DFT results

* Li₂Co₃NbO₈ (P6₃mc): r2SCAN+U formation energy -1.92 eV/atom